Calculated properties

Crystal	Space group	Case	Functional	Result
In2SnS	I-42d, No. 122	(110) facet, 8.8 Å film	HSE06	CBM depth below vacuum 3.66 eV
NaNiO6I	P312, No. 149	-	HISS	computed band gap 3.97 eV
Ti2TaAl3	Cmmm, No. 65	(010) facet, 17.8 Å film	r²SCAN	electronic DOS in a window of about ±0.2 eV centered on the Fermi energy 0.647 states/eV per atom
Hf3Zr2S8Te2	P-3m1, No. 164	neutral Zr antisite on the Hf site (Zr_Hf) (site 2 of 2), 45-atom cell, from the pure elements	rVV10	defect formation energy -0.05 eV